Calculated properties

MgTi6Al [P-6m2] by r²SCAN → volume 17 Å³/atom
Cs2Li2HfTe4 [C222], gap: HSE06, wavelength: 589, thickness: 500 by r²SCAN+rVV10 → calculated Kane energy of the transition across the least direct gap 0.32 eV
Cr2MnFeP4 [Cc] by r²SCAN → largest atomic moment 2.05 μB, magnetisation 0.80 T, size of the spin polarisation at Fermi level 31 %, lead of parallel spins over the best other order 30.2 meV per magnetic atom
Al4B6O15 [R3] by r²SCAN0 → volume 10 Å³/atom
RbCu3Br4 [P2] by r²SCAN+rVV10 → energy of formation -0.7 eV/atom
SrOsSiO5 [C2/c] by r²SCAN → largest atomic moment 0.60 μB, magnetisation 0.00 T, lead of parallel spins over the best other order -92 meV per magnetic atom
ZrNi4In [F-43m] by r²SCAN → largest atomic moment 0.08 μB, magnetisation 0.03 T, size of the spin polarisation at Fermi level 19 %
TiBe [Pm-3m] by r²SCAN+rVV10 → energy of formation -0.2 eV/atom
YRhTe [F-43m] by HSE06 → calculated band gap 0.9 eV
Nb3N [R-3c] by r²SCAN → density 8.16 g/cm³, energy above competing phases 73 meV/atom, cohesive energy 6.74 eV/atom, states at Fermi level 0.68 per eV per atom
V3Cr2C4 [Cmcm] by PBE → calculated band gap 0.0 eV
K2NaAlP2 [Ibam] by HSE06 → calculated least direct gap 2.77 eV